Calculated properties

DFT-HSE06 gives La4IrZn3 in P4/mmm, No. 123 a calculated band-gap energy of 0.00 eV.

M06 predicts that LiScTe2 in R-3m, No. 166 has a calculated band-gap energy of 1.92 eV.

DFT-HSE06 gives TaV2C2 in R-3m, No. 166 (on the lattice of HfV2C2) a calculated band-gap energy of 0.00 eV.

DFT-HSE06 predicts that Mn3Rh in Pm-3m, No. 221 has a calculated band-gap energy of 0.00 eV.